1. KSc2AgTe4 [P2/m]: DFT-PBE (remark: doubtful: it includes the strain energy of another functional's geometry) ΔH_f -1.0 eV atom⁻¹
2. MnFePtNi9 [P4mm]: SevenNet-0 (machine-learned potential) cell volume per atom 11 Å³/atom